Computed values

## Ca1 Pd2 Sc1 (space group No. 123)
phonons alone in r2SCAN, at 300 K results
electron MFP at 300 K (r²SCAN, incl. SOC correction if any): 13.0 nm
r2SCAN electron-phonon resistivity at 300 K, SOC-corrected where applicable: 9.10 μΩ cm

## Ir1 O1 Sc3 (space group No. 63)
the Boltzmann equation for a metal (on r2SCAN's electron-phonon coupling, with PBEsol's spin-orbit correction) results
electron MFP at 300 K (r²SCAN, incl. SOC correction if any): 3.0 nm
r2SCAN electron-phonon resistivity at 300 K, SOC-corrected where applicable: 102.63 μΩ cm
electrical resistivity of a square nanowire 8 nm wide at 300 K (r2SCAN, with any SOC correction): 92.9 μΩ cm
Drude scattering time τ at 300 K: 11.5 fs
ρ_max/ρ_min over directions (r2SCAN, SOC-corrected where applicable): 2.16
phonon-limited resistivity at 300 K along the most conductive direction (r2SCAN, with any spin-orbit correction): 73.84 μΩ cm

## Ti2InC MAX phase
phonons alone in r2SCAN, at 300 K results
electron MFP at 300 K (r²SCAN, incl. SOC correction if any): 18.3 nm
electron-phonon resistivity ρe-ph at T = 300 K: 11.87 μΩ cm
experimental value: resistivity 20 μΩ cm (300 K)

## O1 Ti3 Zn1 (space group No. 63)
phonons alone in r2SCAN, at 300 K results
electron MFP at 300 K (r²SCAN, incl. SOC correction if any): 3.2 nm
electron-phonon resistivity ρe-ph at T = 300 K: 44.98 μΩ cm